First-principles data

When Cr4Si3 (R-3, #148) (spin-restricted) is calculated with r2SCAN, the density is 5.91 g/cm³, the cohesive energy is 3.94 eV/atom and the states at Fermi level is 0.581 per eV per atom.

When Ti5Ta4N7 (R-3m, #166) is calculated with r2SCAN, the density is 10.07 g/cm³, the energy above competing phases is 36 meV/atom, the cohesive energy is 7.11 eV/atom and the states at Fermi level is 0.43 per eV per atom.

When BiAuHfTe4 (Pmn21, #31) is calculated with r²SCAN+rVV10, the density is 8.21 g/cm³, the energy above competing phases is 65 meV/atom and the cohesive energy is 3.76 eV/atom.

We ran r2SCAN on CaAu (Cmcm) and found that its density is 7.81 g/cm³, its cohesive energy is 3.60 eV/atom and its states at Fermi level is 0.626 per eV per atom.